formula & case & method & remark & Arrhenius activation energy of the surface reaction starting from the adsorbed state at 250 °C [eV] & lg(A/s⁻¹) for the forward reaction of the adsorbed reactant, T = 250 °C & log10 of the surface reaction rate constant relative to the adsorbed state, k in s⁻¹, T = 250 °C & log10(k$_{rev}$/s⁻¹) at 250 °C & log10 of the reaction probability at 250 °C \\
\hline
amorphous HfO$_2$ with 6.7 OH per 100 Å² of surface & reaction O-H* + SiMe2(NMe2)2 → O-SiMe2(NMe2)* + HNMe2 (SiMe2(NMe2)2 = bis(dimethylamino)dimethylsilane), A = 1.19 nm², P = 10 Pa & transition-state theory on r2SCAN+rVV10 & this method missed its lab check on sticking probabilities; one patch of a glass that a learned potential made & 0.63 & 11.0 & 4.9 & 2.7 & -4.4 \\